First-principles data

When Ti-site K in rutile titanium(IV) oxide is calculated with r2SCAN with HSE06 band edges (remark: the host's gap is unsure; the carriers probably lie mostly on the host's atoms), the (-/+) thermodynamic transition level above the valence band edge is 0.55 eV, the (-/+) thermodynamic transition level below the conduction band edge is 2.83 eV, the (3-/-) thermodynamic transition level above the valence band edge is 1.02 eV and the (3-/-) thermodynamic transition level below the conduction band edge is 2.35 eV. When molybdenum atom replacing selenium in a free-standing 2H-WSe2 monolayer is calculated with DFT-HSE06 (remark: such values missed their lab check), the (0/+) thermodynamic transition level above the valence band edge is 0.29 eV, the donor ionization energy (0/+) is 1.79 eV, the (+1/0) charge transition level relative to the vacuum level is -5.18 eV, the acceptor ionization energy (-/0) is 1.47 eV, the (-/0) thermodynamic transition level below the conduction band edge is 0.61 eV and the (0/-1) charge transition level relative to the vacuum level is -4.01 eV. We ran rev-vdW-DF2 on substitutional Cd on the Sn site in freestanding 1T-SnS2 monolayer (remark: such values missed their lab check) and found that its (0/+) thermodynamic transition level above the valence band edge is 0.31 eV, its donor ionization energy (0/+) is 1.18 eV, its (+1/0) charge transition level relative to the vacuum level is -6.64 eV, its (2-/0) thermodynamic transition level above the valence band edge is 1.30 eV, its (2-/0) thermodynamic transition level below the conduction band edge is 0.19 eV and its (0/-2) charge transition level relative to the vacuum level is -5.65 eV. When Cl on S's site in free-standing monolayer WS2 (2H) under 2% biaxial tension is calculated with DFT-HSE06 (remark: depends on the cell's size; such values missed their lab check), the (0/+) thermodynamic transition level above the valence band edge is 1.27 eV, the donor ionization energy (0/+) is 0.60 eV and the (+1/0) charge transition level relative to the vacuum level is -4.75 eV. When interstitial Ga in amorphous AlN (mean over cells' lowest sites) is calculated with PBEsol on r2SCAN geometries (remark: not checked against measurements; a learned potential made the glass), the (+/3+) thermodynamic transition level above the valence band edge is 0.70 eV. When substitutional nickel (Ni_C) in carbon (space group Fd-3m) (net spin 3 μB at charge -1 and 2 μB at charge -2) is calculated with DFT-r2SCAN (remark: this method missed its lab check), the (2-/-) thermodynamic transition level above the valence band edge is 4.25 eV and the (2-/-) thermodynamic transition level below the conduction band edge is 0.11 eV. We ran HSE06 + a hydrogenic model with r2SCAN's band mass on Sb on C's site in 3C-SiC (space group F-43m) (remark: this method missed its lab check) and found that its (0/+) thermodynamic transition level above the valence band edge is 2.19 eV and its donor ionization energy (0/+) is 0.04 eV. We ran HISS on an interstitial hydrogen atom next to an interstitial hydrogen atom (H_i–H_i) in α-quartz silicon dioxide (net spin 1 μB at charge -1 and 0 μB at charge -2) (remark: one charge is never the lowest (negative U); the pair isn't bound at some charges; this method missed its lab check) and found that its (2-/-) thermodynamic transition level above the valence band edge is 6.55 eV and its (2-/-) thermodynamic transition level below the conduction band edge is 2.42 eV. We ran DFT-HSE06 on substitutional Cu on the Hf site in freestanding 1T-HfS2 monolayer (remark: such values missed their lab check) and found that its (2-/-) thermodynamic transition level above the valence band edge is 1.39 eV, its (2-/-) thermodynamic transition level below the conduction band edge is 0.79 eV and its (-1/-2) charge transition level relative to the vacuum level is -5.67 eV. When h-BN (monolayer, free-standing), defect: S_N is calculated with rev-vdW-DF2 (remark: such values missed their lab check), the (0/+) thermodynamic transition level above the valence band edge is 2.36 eV, the (+1/0) charge transition level relative to the vacuum level is -3.61 eV, the acceptor ionization energy (-/0) is 3.91 eV and the (0/-1) charge transition level relative to the vacuum level is -2.07 eV. We ran DFT-HSE06 on substitutional scandium on the hafnium site (Sc_Hf) in monoclinic hafnium dioxide (net spin 1 μB at charge 0 and 0 μB at charge -1) (remark: the same atoms are lower as another defect) and found that its acceptor ionization energy (-/0) is 0.58 eV and its (-/0) thermodynamic transition level below the conduction band edge is 5.14 eV. We ran DD-RSH-CAM on interstitial B in Dy2O3 (space group Ia-3) (remark: a lower state may be missing; the host's gap may be too wide; this method missed its lab check; 4f levels left out) and found that its acceptor ionization energy (-/0) is 5.92 eV and its (-/0) thermodynamic transition level below the conduction band edge is 0.82 eV.